At the spin-polarized r2SCAN+rVV10 on geometries relaxed without spin level, an MFM capacitor at V = 0 (film: Pca21 Hf0.5Zr0.5O2 (001), both electrodes: TaN (111) with Ta termination) (ordered alloy slab spanning 8 cation planes, NaCl-structure TaN constrained to the film's in-plane lattice, one domain, abrupt interfaces, 1/2 extra fluorine per outermost cation at the top interface, P referenced to cubic fluorite and pointing at that interface) (remark: not checked against measurements; an electrode reconstructed; an electrode reconstructed in the reference capacitor; includes any change in the interface's reconstruction) shows an energy change from the stoichiometric interface (relative to F2 at 0 K, uncorrected) of -4.39 eV per F added.

At the PBEsol on r2SCAN+rVV10 geometries level, a shorted capacitor of polar (Pca21) Hf0.5Zr0.5O2 (111) between Rh(111) electrodes (6 cation planes thick, ordered alloy, fcc Rh strained to fit the film, abrupt single-domain model, polarization counted from cubic fluorite, with 1/2 F added for each outermost cation at its top interface, polarized away from the top interface) (remark: not checked against measurements; includes any change in the interface's reconstruction) shows an energy change from the stoichiometric interface (relative to F2 at 0 K, uncorrected) of -2.80 eV per F added.

According to spin-polarized r2SCAN+rVV10 on geometries relaxed without spin, a RuAl(110)/FE-Hf0.5Zr0.5O2(001) (Pca2_1)/RuAl(110) junction at zero bias (short circuit) (N = 8 cation planes, ordered alloy, CsCl-type RuAl electrodes strained to the film, abrupt, single domain, P zero in cubic fluorite, 1/2 extra F per outermost cation at the top interface, P pointing away from the bottom interface) (remark: not checked against measurements; includes any change in the interface's reconstruction) has an energy change from the stoichiometric interface (relative to F2 at 0 K, uncorrected) of -4.43 eV per F added.

At the PBEsol with a finer k-mesh on r2SCAN+rVV10 geometries level, a short-circuited TiN(111)/Al0.67Sc0.33N(0001)/TiN(111) capacitor with a wurtzite film and Ti-terminated electrodes (8 cation planes thick, ordered alloy with zigzag chains of the rarer cation, rock-salt TiN strained to fit the film, single domain, with 1/3 F added for each outermost cation at its top interface, polarized away from the top interface) (remark: not checked against measurements; the electrode is strained by up to 5.6%; an interface reacted; includes any change in the interface's reconstruction) shows an energy change from the stoichiometric interface (relative to F2 at 0 K, uncorrected) of -3.31 eV per F added.